First-principles data

BaHBrCl in Pm, +0.5% biaxial strain in the (001) plane by r2SCAN+D4 → energy relative to the unstrained cell 0.193 meV/atom, mean in-plane stress, positive in tension 0.223 GPa